When RbErO2 (10-14) (R-3m) on silicon (111) (Fd-3m) is calculated with r2SCAN+rVV10, the shortest distance across is 1.73 Å.
We ran r2SCAN+rVV10 on I4/mmm TaNi2(110) on Fm-3m K2O(111) and found that its shortest distance across is 2.01 Å and its interface dipole is 5.56 eV.
When silver (100) (Fm-3m) on potassium magnesium fluoride (100) (Pm-3m) is calculated with r2SCAN+rVV10, the shortest distance across is 2.69 Å and the interface dipole is 0.788 eV.
We ran r2SCAN+rVV10 on aluminum (111) (Fm-3m) on lanthanum fluoride selenide (0001) (P63/mmc) and found that its shortest distance across is 2.58 Å and its interface dipole is -0.526 eV.
We ran r2SCAN+rVV10 on titanium trialuminide (112) (I4/mmm) on hafnium oxide (110) (Pca21), coincidence cell 2 and found that its shortest distance across is 1.89 Å and its interface dipole is 1.48 eV.
We ran r2SCAN+rVV10 on dicobalt silicide (100) (Pnma) on carbon (100) (Fd-3m) and found that its shortest distance across is 1.89 Å and its interface dipole is -1.36 eV.
We ran r2SCAN+rVV10 on P-6m2 TaN(10-10) on Fm-3m ZrO2(110), fit 2 and found that its shortest distance across is 1.86 Å and its interface dipole is 2.40 eV.
We ran r2SCAN+rVV10 on silver (110) (Fm-3m) on neodymium oxytelluride (103) (I4/mmm) and found that its shortest distance across is 2.36 Å and its interface dipole is 1.24 eV.
We ran r2SCAN+rVV10 on vanadium phosphide (10-10) (P63/mmc) on strontium telluride (100) (Fm-3m) and found that its shortest distance across is 2.86 Å and its interface dipole is 0.938 eV.
We ran r2SCAN+rVV10 on chromium (110) (Im-3m) on magnesium silicide (110) (Fm-3m) and found that its shortest distance across is 2.45 Å and its interface dipole is 1.30 eV.
When rhodium silicide (100) (P213) on silicon carbide (100) (F-43m) is calculated with r2SCAN+rVV10, the shortest distance across is 1.82 Å.
We ran r2SCAN+rVV10 on strontium peroxide (001) (I4/mmm) on lanthanum aluminate (01-12) (R-3c) and found that its shortest distance across is 2.44 Å.